First-principles data

B2GP-PLYP-D3(BJ)//ωB97X-D3(BJ) gives the reaction W(CO)4(PF3)(g) + e⁻ → W(CO)4⁺(g) + PF3⁻(g) + e⁻ (remark: not checked against measurements) a thermochemical threshold energy at 0 K of 10.58 eV.
HSE06-D3(BJ)//r2SCAN+rVV10 gives the reaction Zr* + 4 F* + 3 HCOOH(g) → Zr vacancy + ZrF(HCOO)3(g) + 3 HF(g) at a top Zr atom (originally bonded to 6 F) on β-ZrF4(100) surface (1.54 nm^2 surface supercell) (remark: r2SCAN+rVV10 missed its lab check on which materials etch) an overall reaction energy per atom removed of 3.70 eV.